DFT results

formula & functional & remark & result \\
\hline
Rh/Ga₂AsP(001) stack & DFT (r2SCAN) & - & interfacial energy -0.46 J/m2 \\
CaO₂(001) (I4/mmm) with a ZrN(100) (Fm-3m) overlayer & r2SCAN+rVV10 & - & shortest film–substrate distance 1.96 Å; potential step due to the interface dipole -3.56 eV \\
InAlAs₂ with an a-Nd₀.₆Al₀.₄O₁.₅ overlayer & DFT (r2SCAN) & a learned potential made the glass; this method failed its lab check & dielectric film density 5.481 g/cm3; optical dielectric constant of the insulator 3.560 \\
MgV₂O₆(001) (C2/m) with a TiSb₂(110) (I4/mcm) overlayer & r2SCAN+rVV10 & this method failed a lab check: work of separation & work of separation per unit area 1.21 J/m2 \\